Computed values

formula & symmetry & system & method & remark & result \\
\hline
amorphous indium gallium zinc oxide with an atomic ratio of In:Ga:Zn = 1:3:2 & - & Ga atom (with a share of the trapped electrons; neighbours O at 1.90, 1.92 and 1.93 Å; nearest metal Ga at 2.57 Å; 1.55 Å from the defect) at an O vacancy (charge 0; the missing O was bonded to 2 Ga and 1 Zn; nearest metals Ga at 1.5 Å, Ga at 1.8 Å, Zn at 2.7 Å, Ga at 3.4 Å and Zn at 3.5 Å) & LAK ΔSCF on r2SCAN geometries & not checked against measurements; a learned potential made the glass & XPS chemical shift ΔEb of the Ga 2p level relative to its mean in the defect-free film -0.27 eV \\
beta-gallium oxide & C2/m & Ti dopant on a Ga site (TiGa), charge +1, on the Ga site with 6 O at 1.94 to 2.08 Å, atom: Ga with 4 O at 1.82 to 1.87 Å, 3.3 Å from the defect & r2SCAN ΔSCF & such values missed their lab check, which had only other elements & Ga 2p BE shift referenced to the same crystallographic site in the pristine host 0.49 eV; Ga 2p core-level shift with respect to the site-averaged pristine bulk value 0.53 eV; initial-state contribution to the Ga 2p core-level shift relative to the same site in the perfect crystal 0.53 eV; screening contribution to the Ga 2p binding-energy shift with respect to the corresponding site in the pristine crystal -0.04 eV \\